First-principles data

derived from Berry phases for the Born charges (r2SCAN+U) gives Li4Mn2Ti3V3O16 [P1] a largest principal component of the Born dynamical charge on titanium of 7.56 e.